Computed values

At the optB88-vdW//rev-vdW-DF2 level, the splitting of surface-bound SiHCH2CHCH2 into surface-bound SiCH2CHCH2 and one hydrogen adatom on the nickel/silicon-terminated (010) face of NiSi (b the shortest axis, c the longest) (remark: not checked against measurements) shows a reaction energy relative to isolated adsorbed species, without coadsorbate interactions of 0.05 eV. According to DFT-PBEsol, random substitution of ruthenium by zinc in RuAl (space group Pm-3m) (11.8 defects per 100 lattice sites, i.e. 24% of the Ru sublattice) has a typical nearest-neighbor distance d(Zn–Zn) of 3.22 Å, a typical interatomic distance from zinc to the closest ruthenium atom of 2.83 Å, a typical interatomic distance from zinc to the closest aluminum atom of 2.59 Å, a typical nearest-neighbor distance d(Ru–Ru) of 2.99 Å, a typical interatomic distance from ruthenium to the closest aluminum atom of 2.51 Å and a typical nearest-neighbor distance d(Al–Al) of 2.84 Å. According to r²SCAN+rVV10, CoCp2 adsorbed on bare Pd(111) (molecularly adsorbed at 0.95 per nm²) (remark: partly dissociated, with a bond stretched by over 18%) has a shortest Co_ads–Pd_surf bond distance of 2.43 Å, a shortest C_ads–Pd_surf bond distance of 2.14 Å, a largest Δr(Co–C) upon adsorption of 1.355 Å, a largest C-C bond length change, adsorbed minus free molecule of 0.058 Å and a largest Δr(C–H) upon adsorption of 0.016 Å. According to binary-encounter-Bethe (BEB) theory on G0W0 levels//ωB97X-D3(BJ), gaseous SiCl3(OSiMe3) (name: trichloro(trimethylsiloxy)silane) (remark: not checked against measurements) has a total ionization cross section at an incident electron energy of 12 eV of 0.200 Å², a total ionization cross section at an incident electron energy of 15 eV of 2.66 Å², a total ionization cross section at an incident electron energy of 20 eV of 9.05 Å², a total ionization cross section at an incident electron energy of 30 eV of 17.9 Å², a total ionization cross section at an incident electron energy of 50 eV of 25.1 Å² and a total ionization cross section at an incident electron energy of 70 eV of 26.4 Å². According to DD-r²SCAN, La on Zr's site next to a vacancy of O in HfZrO4 (space group Pc) (on the O site with 1 Hf + 2 Zr neighbours at a mean 2.11 Å, net spin 1 μB at charge -2 and 0 μB at charge -3) (remark: one charge is never the lowest (negative U); the host also self-traps holes; such values missed their lab check) has an Eem^vert (h⁺ capture, initial q = -3) of 4.82 eV. At the B3LYP-D4/C-PCM level, the third transition state in the aqueous cleavage of the Ge-Ge bond of Ge(GeH3)(OH)2-GeH3 (a cluster model of germanium) by OH⁻ (1 further explicit water, etchant at 1 mol/L, associative path; at this point: H transfer) shows a germanium–germanium separation along the bond to the leaving group of 4.115 Å and an imaginary frequency (absolute value) of 1366 1/cm. At the DFT-HSE06 level, Mg on Ga's site next to Zn on Ga's site in wurtzite GaN (space group P63mc) (charge -1, spin 1/2, about C1 symmetry, nucleus: Ga with 4 N at 1.92 to 1.96 Å, 3.64 Å from the atom with the most spin) (remark: the isotropic part lacks core polarization) shows an isotropic hf interaction constant a of ⁶⁹Ga of -22.2 MHz and an anisotropic part (A∥ − a_iso)/2 of the ⁶⁹Ga hyperfine interaction of 0.46 MHz. At the transition-state theory on rev-vdW-DF2//r²SCAN+rVV10 level, the reaction Ge-O-H* + SiCl4 → Ge-O-SiCl3* + HCl (next cycle's ligand exchange; following O-H* + GeCl4 → O-GeCl3* + HCl and then O-GeCl3* + H2O → O-GeCl2(OH)* + HCl and then O-GeCl2(OH)* + H2O → O-GeCl(OH)2* + HCl and then O-GeCl(OH)2* + H2O → O-Ge(OH)3* + HCl; the grafted Ge is bonded to one O of the surface) on α-cristobalite SiO2(101) with 4.9 single silanols per nm² (1.63 nm² cell) (remark: r2SCAN+rVV10 missed its lab check on barriers; a lower path may exist) shows a log10 of the rate constant (s⁻¹) for reaction from the adsorbed state at 300 °C of 5.3 and a log10 of the rate constant (s⁻¹) for reaction from the adsorbed state at 400 °C of 6.3. According to PBEsol on HSE06 geometries, the C–Ca complex (C_Al–Ca_Al) in corundum (Al2O3) (charge +1, spin 1/2, about C1 symmetry, nucleus: Al with 6 O at 1.84 to 1.97 Å, 3.85 Å from the atom with the most spin) (remark: a lower, rearranged state exists; the isotropic part lacks core polarization) has an a_iso(²⁷Al) of 10.1 MHz and a ²⁷Al anisotropic hyperfine constant b (A∥ = a + 2b) of 3.75 MHz. According to transition-state theory with Eckart tunneling on PBE0-D3(BJ)//ωB97X-D3(BJ), the gas-phase formation of Ta(NH2NH)(CH3)2Cl2 and CH4 from Ta(CH3)3Cl2 and N2H4 by protonolysis (remark: the same calculation in ωB97M-V missed its lab check on rates) has a base-10 logarithm of the limiting high-pressure rate constant k∞ in cm³ molecule⁻¹ s⁻¹ at 100 °C of -18.0, a base-10 logarithm of the limiting high-pressure rate constant k∞ in cm³ molecule⁻¹ s⁻¹ at 200 °C of -17.5, a base-10 logarithm of the limiting high-pressure rate constant k∞ in cm³ molecule⁻¹ s⁻¹ at 300 °C of -17.2 and a base-10 logarithm of the limiting high-pressure rate constant k∞ in cm³ molecule⁻¹ s⁻¹ at 400 °C of -16.9. According to transition-state theory on HSE06//r²SCAN+rVV10 with r²SCAN+rVV10's prefactor, the P adatom on single-layer 1T-ZrS2 (remark: the same calculation in r2SCAN+rVV10 missed its lab check on barriers) has an adatom hop rate per path along the easy diffusion direction at 25 °C of 1.1e+06 s⁻¹, an adatom hop rate per path along the easy diffusion direction at 100 °C of 1.9e+07 s⁻¹, an adatom hop rate per path along the easy diffusion direction at 250 °C of 5.2e+08 s⁻¹ and an adatom hop rate per path along the easy diffusion direction at 400 °C of 3.2e+09 s⁻¹. At the PBE0-D3(BJ)/SMD//B3LYP-D4 level, the aqueous reaction SiF3-NHSi(NH2)3 + HF2⁻ (Si–N scission, SiN_x cluster model) (3 additional explicit water molecules, 1 M etchant, associative mechanism) (remark: this method missed its lab check) shows a Gibbs energy of the third reaction intermediate (adduct) minus the summed Gibbs energies of the individual reactants at 25 °C of -77.8 kJ/mol, a Gibbs free energy of the fourth transition state (Si-N bond cleavage) relative to the separated reactants at 25 °C of -41.1 kJ/mol and a Gibbs free energy change from the separated reactants to the product complex at 25 °C of -69.8 kJ/mol. At the TASK on r²SCAN geometries level, Ge (Fd-3m) with Be on 1.56% of the Ge sites (6.8×10²⁰ cm⁻³) (periodic array of neutral dopants, at the undoped r2SCAN lattice, no spin-orbit coupling, conduction band edge taken at L) (remark: the same calculation in HSE06 missed its lab check) shows a shift of the absorption edge to higher energy in the dopant-free host with the same number of holes in jellium of 0.967 eV, a hole optical effective mass (undoped host, same hole concentration, jellium background) of 0.299 mₑ and a ħω_p (unscreened, undoped host with jellium background, equal hole density) of 2.51 eV. At the LAK with a full core hole on r²SCAN geometries level, an O atom (neighbours Ga at 1.81 Å (which has 4 O), Ga at 1.86 Å (3 O), In at 2.14 Å (6 O); 3.06 Å from the defect) at an O vacancy (charge 0; the missing O was bonded to 1 Ga and 2 Zn; nearest metals Ga at 1.4 Å, Zn at 1.8 Å, Ga at 2.9 Å, Zn at 3.1 Å and Ga at 3.8 Å) in underdense amorphous InGaZnO4 of density 5.53 g/cm³ (broadening = 1 eV, energy calibrated to expt. ZnO peak) (remark: such values missed their lab check; a learned potential made the glass) shows a photon energy at which the O K-edge absorption cross section first reaches 0.25 Mb of 532.35 eV, a centroid energy of the O K-edge absorption spectrum between 528 and 548 eV of 538.93 eV, an O K-edge NEXAFS peak position (1st of 3) of 533.6 eV, an O K-edge absorption peak energy (2nd of 3 peaks) of 538.3 eV and an E_peak (O K-edge absorption, peak 3 of 3) of 545.2 eV. According to ωB97M-V/C-PCM//B3LYP-D4, aqueous Si-O scission with H2F3⁻ as the etching species (Si(OH)F2-OSi(OH)3 cluster for SiO2) (3 additional explicit water molecules, 1 M etchant, associative mechanism) (remark: this method missed its lab check) has a G(reactant complex) − G(separated reactants) at 25 °C of 0.0 kJ/mol, a Gibbs free energy of the first transition state (Si-F bond formation) relative to the separated reactants at 25 °C of 25.2 kJ/mol, a free energy of intermediate 1 (adduct) at 25 °C with respect to the separated reactants of 3.1 kJ/mol, a Gibbs free energy of the second transition state (H transfer) relative to the separated reactants at 25 °C of 8.8 kJ/mol, a relative Gibbs energy of the adduct INT2 (25 °C, separated reactants as zero) of -6.6 kJ/mol and a ΔG‡ of TS3 for Si–F formation with H transfer at 25 °C, measured from the separated reactants of 24.3 kJ/mol. According to r²SCAN molecular dynamics, the recoil ejection of HfCl from the surface of m-HfO2(-111) surface, modified from bare by replacing O with 2 Cl (0.8 nm⁻²) (E_kick = 19.76 eV away from the surface along its normal, on HfCl as a whole incl. bridging ligands, single run, 6 Hf-O and 1 Cl-Hf anchoring bonds, Hf 2.45 Å below the topmost atom, 1.31 nm² cell, 0 K, fragment tracked as kicked atoms with attached ligands, dissociated ones removed) has a surface-ward force on the departing fragment at 288.62 fs of 1.42 eV/Å. At the r²SCAN+rVV10 with HSE06 band edges level, Pb-site Ge (Ge_Pb) in rock salt PbSe (remark: this method missed its lab check) shows a sole stable charge state of 0.00 e. At the harmonic transition-state theory on r²SCAN+rVV10//rev-vdW-DF2 level, the reaction TiCp2* → Ti(Cp)* + (Cp)* on Si-terminated C49-TiSi2(021) (axes a < c < b) (remark: the same calculation in rev-vdW-DF2 missed its lab check on barriers) shows a log10 of the reverse rate coefficient in s⁻¹ per surface site at 300 °C, for unit coverages of the reacting species of 1.1. At the DFT-r2SCAN level, Mg at the coherent twin boundary of a Σ3 (111)[1-10] symmetric tilt bicrystal of fcc Al (sitting substitutionally on Al positions, solute excess counted as 2.89 solute atoms per nm²) (remark: the solute's site lies off the boundary plane) shows a minimum Mg–Al separation of 2.84 Å and a change in grain boundary normal expansion with respect to the clean boundary of 0.07 Å. At the DFT-HSE06 level, the C–Ga complex (C_N–Ga_Al) in 2H-AlN (charge +1, spin 1, about C1 symmetry, nucleus: Al with 3 N at 1.85 Å and 1 C at 2.15 Å, 2.15 Å from the atom with the most spin) (remark: the isotropic part lacks core polarization) shows an a_iso(²⁷Al) of -12.4 MHz and a ²⁷Al anisotropic hyperfine constant b (A∥ = a + 2b) of 7.55 MHz. At the G0W0@ωB97X-D3(BJ)//ωB97X-D3(BJ) level, gaseous BaH2 (name: barium dihydride) (remark: not checked against measurements) shows an ionisation energy of occupied level 2, counted from the highest, degenerate levels grouped of 7.6 eV. According to harmonic transition-state theory on optB88-vdW//rev-vdW-DF2, the surface reaction CHCHCCH_ads → CHCCHC_ads + H_ads on single-crystal Rh(100) (remark: the same calculation in rev-vdW-DF2 missed its lab check on barriers) has a log10 of the forward rate constant in s⁻¹ at 200 °C of 6.0, a log10 of the forward rate constant in s⁻¹ at 300 °C of 7.3, a log10 of the forward rate constant in s⁻¹ at 400 °C of 8.2 and a log10 of the reverse rate coefficient in s⁻¹ per surface site at 300 °C, for unit coverages of the reacting species of 7.5. According to DFT-HSE06, an O vacancy holding one H (charge 0; as H on metal; the missing O was bonded to 2 Ga and 1 Zn; nearest metals Ga at 1.7 Å, Ga at 2.1 Å, Zn at 2.2 Å, Ga at 3.1 Å and Ga at 3.3 Å) in amorphous oxide of Ga and Zn in the atomic ratio 2:1 (remark: not checked against measurements; a learned potential made the glass; it may ionize in a larger cell) has an energy above the average of the two neighbouring charge states (positive values indicate a form that is never stable) of 0.64 eV. According to r²SCAN+rVV10, the band of the Ir-H stretch of IrH bonded to 9 Ir (one mode per cell) at the reacting site after the step Pt(MeCp)Me3 → C9H15Pt* + H* (Pt(MeCp)Me3 dissociates at a C-H bond of the ring's methyl) on adsorbate-free Ir(111) (cell area 1.0 nm²) (remark: the product may have lower forms) has an average length of the stretching bonds of 1.593 Å and an axial component of the bond's Cartesian interatomic force constant of 16.3 eV/Å².